At the DFT-PBE level, Zr3Si3N8 (space group #146) (biaxial ε∥ = -3%, (0001) plane) shows a hole effective mass (harmonic mean over directions) of 1.677 m_e. At the DFT-r2SCAN level, BaSrIn2O5 (space group Cc) (+1% uniaxial strain along [100]) (remark: doubtful) shows a hole effective mass (harmonic mean over directions) of 0.716 m_e. At the GLLB-SC level, GaAl5As6 (space group #25) (biaxial ε∥ = +3%, (001) plane) shows a hole effective mass (harmonic mean over directions) of 0.227 m_e. According to r2SCAN+rVV10, GeSb2Se4 (space group #160) (remark: doubtful: the gap is so narrow that the bands may be inverted) has a hole effective mass (harmonic mean over directions) of 0.187 m_e. According to DFT-PBE, Cs2LiLuCl6 (space group #166) (ε_[11-20] = -1.2%, uniaxial) has a hole effective mass (harmonic mean over directions) of 1.317 m_e. According to DFT-PBEsol, PbZnS2 (space group #8) (biaxial ε∥ = -1.5%, (010) plane) has a hole effective mass (harmonic mean over directions) of 0.384 m_e, a strain energy per atom of 2.643 meV/atom and a half-trace of the in-plane stress tensor (compression negative) of -0.836 GPa. At the DFT-PBEsol level, Pb2SnZr3O9 (space group #164) shows a hole effective mass (harmonic mean over directions) of 0.477 m_e. At the rVV10 level, ZnSn3O4 (space group #99) (under 4.5 GPa) shows a hole effective mass (harmonic mean over directions) of 1.335 m_e. According to RPBE+D3(BJ), ordered In0.5Ga0.5Se (space group #186) has a hole effective mass (harmonic mean over directions) of 0.171 m_e. At the DFT-PBEsol level, YInSi2O7 (space group #5) shows a hole effective mass (harmonic mean over directions) of 2.357 m_e. At the SCAN level, La4Zr3O12 (space group #148) (biaxial ε∥ = +1%, (0001) plane) shows a hole effective mass (harmonic mean over directions) of 1.143 m_e. At the rSCAN level, LiCaHGeO4 (space group #4) shows a hole effective mass (harmonic mean over directions) of 1.797 m_e. At the DFT-PBE level, LuAlO3 (space group R3c) (remark: doubtful) shows a hole effective mass (harmonic mean over directions) of 0.893 m_e. According to DFT-PBE, W3MoO12 (space group Pmm2) (+2.25% biaxial strain in the (001) plane, other dimensions held) (remark: doubtful) has a hole effective mass (harmonic mean over directions) of 1.789 m_e. At the DFT-PBEsol level, Mg2SnTiO6 (space group #123) shows a hole effective mass (harmonic mean over directions) of 1.323 m_e. According to DFT-PBEsol, ordered Na1.5Li0.5ZnS2 (space group #44) (ε_[100] = +1.6%, uniaxial) (remark: doubtful) has a hole effective mass (harmonic mean over directions) of 0.561 m_e.